DFT results

Formula, Space group, Functional, Result, observed
Rb2LiGaF6, Fm-3m, PBE, E_f -2.80 eV per atom, -
TaBr5 (tantalum pentabromide), C2/m, r2SCAN+rVV10, density ρ 5.15 g cm⁻³; E_compound − E_competing phases 6 meV atom⁻¹; crystal binding energy relative to isolated atoms 3.67 eV per atom, TaBr5 (phase not stated): density = 4.99 g/cm³ (298 K)
Ti3Ru4B3 (titanium ruthenium boride), P63mc, PBEsol, E_f -0.53 eV per atom, -
La2Ti4O11 (lanthanum titanium oxide), C2/m, r²SCAN, density ρ 5.22 g cm⁻³; E_compound − E_competing phases 39 meV atom⁻¹; crystal binding energy relative to isolated atoms 6.90 eV per atom, -
Mg2TaN3 (magnesium tantalum nitride), C2/m, r²SCAN, optical dielectric constant calculated with r2SCAN 7.26, -
LuOCl (lutetium oxychloride), P4/nmm, r²SCAN, calculated energy band gap 5.51 eV, -
Li5Cu3S4 (lithium copper sulfide), P3m1, r2SCANh, magnetic moment 0.00 μB per atom, -
Hf2SnS6 (hafnium tin sulfide), P-31m, PBE, E_f -1.12 eV per atom, -
LiMgAlH6 (lithium magnesium aluminum hydride), P42nm, r²SCAN, calculated smallest direct gap 4.46 eV, -
CsMn2SbO, I4mm, r2SCAN+rVV10, V/N 23.3 Å3/atom, -
FeTiF6, P-1, r2SCAN+U, magnetic moment 0.00 μB per atom, -
K2PdP2 (potassium palladium phosphide), Cmcm, HSE06 under pressure (with r2SCAN+rVV10's cells and pressures), HSE06 band gap volume deformation potential 1.34 eV; change in the lowest direct HSE06 energy gap per unit volumetric strain 1.65 eV, -